PdCu6 in R-3m, (10-17) surface, slab: large
functional: learned potential, on a structure that it relaxed and DFT didn't
E<sub>ads</sub>(S) from an ML potential on its own relaxed geometry without DFT relaxation: -1.48 eV